{"formula": "In2ScN3(010) slab", "sg": "Immm, orthorhombic", "case": "thickness t = 4.6 Å", "xc": "LDA", "EA [eV]": 3.92}
{"formula": "AlRu2Ta3", "sg": "P4/mmm, tetragonal", "xc": "r2SCAN", "electronic density of states near the Fermi level (within about 0.2 eV) [states/eV per atom]": 0.594}
{"formula": "BaInGe", "sg": "P3m1", "case": "(11-20) surface, 4.6 Å film", "xc": "mBEEF", "remark": "doubtful: it includes the strain energy of another functional's geometry", "surface energy per unit area [J/m^2]": 0.60}
{"formula": "Mo3TiSe6Te2", "sg": "Imm2, orthorhombic", "case": "bromine atom occupying a selenium lattice site (next to 3 Mo), 1-in-12 replacement", "xc": "r2SCAN-L", "remark": "doubtful: it includes the strain energy of another functional's geometry", "substitutional energy [eV]": 0.43}
{"formula": "MgCaLi2Cl6", "sg": "R3, rhombohedral", "case": "antimony atom occupying a magnesium lattice site, 1-in-4 replacement", "xc": "PBEsol", "total spin moment per cell [μ_B]": 1, "max. atomic spin moment m_s [μ_B]": 0.400}
{"formula": "WSi2C3(100) slab", "sg": "I-4m2, tetragonal", "case": "thickness t = 9.3 Å", "xc": "PBEsol", "electronic density of states near the Fermi level (within about 0.2 eV) [states/eV per atom]": 0.314}
{"formula": "AlRh2Nb", "case": "(110)-oriented film, about 8 Å thick, with tin in place of the outermost aluminum", "xc": "HISS", "calculated bandgap [eV]": 0.00}
{"formula": "Ti3Zn2N", "sg": "P4132", "xc": "PBEsol", "electronic density of states near the Fermi level (within about 0.4 eV) [states/eV per atom]": 0.889, "Hill shear modulus [GPa]": 102.0, "Hill-averaged Young's modulus [GPa]": 253.9, "elastic stiffness constant C11 [GPa]": 290.2, "elastic stiffness constant C12 [GPa]": 103.2, "elastic stiffness constant C44 [GPa]": 108.2}
{"formula": "L12 Ni3Mn", "sg": "Pm-3m, cubic", "case": "germanium atom occupying a nickel lattice site, 1-in-24 replacement", "xc": "HSE06", "electronic density of states near the Fermi level (within about 0.4 eV) [states/eV per atom]": 0.231, "spin polarisation near the Fermi level [%]": -6.45, "max. atomic spin moment m_s [μ_B]": 3.969}
{"formula": "Co2Fe(110) slab", "sg": "C2/m, monoclinic", "case": "thickness t = 6.8 Å", "xc": "PBEsol", "net spin moment [μB/atom]": 1.97}
{"formula": "RbCuCl3 (rubidium copper trichloride)", "sg": "I4/mmm, tetragonal", "case": "neutral chlorine vacancy (6-fold site), simulation box of 40 atoms", "xc": "HSE12s", "total spin moment per cell [μ_B]": 1, "max. atomic spin moment m_s [μ_B]": 0.787}
{"formula": "AuPd2Ca3(110) slab", "sg": "P4/mmm, tetragonal", "case": "thickness t = 9.9 Å", "xc": "r2SCAN", "surface energy per unit area [J/m^2]": 0.73}
{"formula": "Te (tellurium)", "sg": "Pm-3m, cubic", "xc": "WC", "electronic density of states near the Fermi level (within about 0.2 eV) [states/eV per atom]": 0.595, "average electron speed at the Fermi level [10⁵ m/s]": 15.21}
{"formula": "RbBS3(001) slab", "sg": "P21/c, monoclinic", "case": "thickness t = 11.2 Å", "xc": "HISS", "remark": "doubtful: it includes the strain energy of another functional's geometry", "surface energy per unit area [J/m^2]": 0.34}
{"formula": "Hf2ZrS2Se4", "sg": "C2/m", "case": "sheet, 1 layer", "xc": "vdW-DF3-opt2", "EA [eV]": 5.30}
{"formula": "Co4NiCu", "sg": "P3m1", "xc": "PBEsol", "formation energy per atom [eV per atom]": 0.05}